## PrNiGe3 in Cmmm
DFT (r2SCAN) results
ρ_calc: 7.33 g/cm^3
E_compound − E_competing phases: 7 meV per atom
D(EF): 0.27 per eV per atom

## NaNiCoO₄ in P2/m, No. 10, no spin
r2SCAN+U+rVV10 results
ρ_calc: 4.68 g/cm^3

## Zr₄Ru₃Si in Im-3m, No. 229
DFT (r2SCAN) results
ρ_calc: 8.23 g/cm^3
cohesion energy: 6.36 eV/atom
D(EF): 0.795 per eV per atom

## Ni7RhCu7Zn13Ge4 in P4mm
r2SCAN+rVV10 results
ρ_calc: 8.89 g/cm^3
cohesion energy: 3.51 eV/atom
D(EF): 0.347 per eV per atom

## Li₂Pt₃As in R-3m, No. 166
DFT (r2SCAN) results
ρ_calc: 11.50 g/cm^3
E_compound − E_competing phases: 35 meV per atom
cohesion energy: 4.43 eV/atom
D(EF): 0.32 per eV per atom

## Ni4Zn3Si2 in P4/mmm
DFT (r2SCAN) results
ρ_calc: 7.46 g/cm^3
E_compound − E_competing phases: 93 meV per atom
cohesion energy: 3.90 eV/atom
D(EF): 0.32 per eV per atom

## K₄Mg₃BeTe₄Cl₄ in P1, No. 1
DFT (r2SCAN) results
ρ_calc: 3.00 g/cm^3
E_compound − E_competing phases: 40 meV per atom
cohesion energy: 3.19 eV/atom

## CeBiHf₆Si₈O₃₂ in I-42m, No. 121
DFT (r2SCAN) results
ρ_calc: 6.67 g/cm^3
E_compound − E_competing phases: 48 meV per atom
cohesion energy: 6.82 eV/atom

## Ca₂Hf₃S₈ in Pbam, No. 55
DFT (r2SCAN) results
ρ_calc: 4.51 g/cm^3
E_compound − E_competing phases: 19 meV per atom
cohesion energy: 5.60 eV/atom

## Hf₁₁ZrNi₁₂ in Imm2, No. 44
DFT (r2SCAN) results
ρ_calc: 11.91 g/cm^3
E_compound − E_competing phases: 0 meV per atom
cohesion energy: 5.98 eV/atom
D(EF): 0.56 per eV per atom

## Ca₂NH in Pnma, No. 62
revTPSS results
ρ_calc: 2.54 g/cm^3

## Lu₈O₁₁ in P-1, No. 2
DFT (r2SCAN) results
ρ_calc: 9.41 g/cm^3
E_compound − E_competing phases: 28 meV per atom
cohesion energy: 7.16 eV/atom

## Ho₄Si₂As₃ in P-3m1, No. 164
DFT (r2SCAN) results
ρ_calc: 7.81 g/cm^3
E_compound − E_competing phases: 28 meV per atom
D(EF): 0.14 per eV per atom

## K2HfMo2O9 in P42/m
r2SCAN+U+rVV10 results
ρ_calc: 3.04 g/cm^3
E_compound − E_competing phases: 125 meV per atom

## Ca3MoO6 in R3
r2SCAN+U results
ρ_calc: 3.91 g/cm^3
E_compound − E_competing phases: 28 meV per atom

## chalcopyrite AgInTe₂
r2SCAN+rVV10 results
ρ_calc: 5.93 g/cm^3
E_compound − E_competing phases: -20 meV per atom
cohesion energy: 3.03 eV/atom
experiment: density 6.12 g/cm³ (chalcopyrite, X-ray), cohesive energy 2.68 eV per atom (heat of atomization)

## Rb2AgVSe4 in Fddd
r2SCAN+rVV10 results
ρ_calc: 4.45 g/cm^3
E_compound − E_competing phases: -27 meV per atom
cohesion energy: 3.58 eV/atom

## TaSeBr in R3m
vdW-DF-cx results
ρ_calc: 8.16 g/cm^3
E_compound − E_competing phases: 21 meV per atom

## InBrF₂ in C222₁, No. 20
DFT (r2SCAN) results
ρ_calc: 5.23 g/cm^3
E_compound − E_competing phases: 51 meV per atom
cohesion energy: 3.51 eV/atom

## Ni₁₇CuSn₄Te₂Se₂ in P4mm, No. 99
DFT (r2SCAN) results
ρ_calc: 8.86 g/cm^3
E_compound − E_competing phases: 38 meV per atom
cohesion energy: 4.21 eV/atom
D(EF): 0.44 per eV per atom

## BaSnTeSe in P4/nmm, No. 129
optB86b-vdW results
ρ_calc: 5.61 g/cm^3
E_compound − E_competing phases: 38 meV per atom

## Cu₂InAlO₄ in P2/c, No. 13
DFT (r2SCAN) results
ρ_calc: 5.90 g/cm^3
E_compound − E_competing phases: 55 meV per atom
cohesion energy: 4.91 eV/atom

## CoCrO₃ in R-3, No. 148
r2SCAN+U results
ρ_calc: 5.79 g/cm^3
E_compound − E_competing phases: 61 meV per atom

## SrCa6Zn8Os(CO3)16 in R-3
DFT (r2SCAN) results
ρ_calc: 3.92 g/cm^3
E_compound − E_competing phases: 42 meV per atom
cohesion energy: 5.54 eV/atom

## Rb₅AgP₂ in R-3m, No. 166
DFT (r2SCAN) results
ρ_calc: 3.62 g/cm^3
E_compound − E_competing phases: 8 meV per atom
cohesion energy: 2.02 eV/atom

## ZnBe3Te4 in Pmn21
r2SCAN+rVV10 results
ρ_calc: 5.27 g/cm^3
E_compound − E_competing phases: 12 meV per atom
cohesion energy: 3.39 eV/atom

## Ti₉In₃O₂ in C2/m, No. 12
DFT (r2SCAN) results
ρ_calc: 6.12 g/cm^3
E_compound − E_competing phases: 38 meV per atom
cohesion energy: 4.90 eV/atom
D(EF): 0.45 per eV per atom

## Ba₂NiPtO₆ in P2₁/m, No. 11, no spin
r2SCAN+U results
ρ_calc: 7.19 g/cm^3

## CaCu3Al2 in Cmmm
DFT (r2SCAN) results
ρ_calc: 4.91 g/cm^3
E_compound − E_competing phases: 12 meV per atom
cohesion energy: 3.79 eV/atom
D(EF): 0.37 per eV per atom

## Y5Pd13 in Pm
DFT (r2SCAN) results
ρ_calc: 9.11 g/cm^3
cohesion energy: 4.91 eV/atom
D(EF): 0.284 per eV per atom

## Ta5Si4 in P21/c
DFT (r2SCAN) results
ρ_calc: 12.07 g/cm^3
cohesion energy: 7.00 eV/atom
D(EF): 0.534 per eV per atom

## KLa2SbTe2 in P-3m1
r2SCAN+rVV10 results
ρ_calc: 5.17 g/cm^3
E_compound − E_competing phases: 4 meV per atom
cohesion energy: 4.53 eV/atom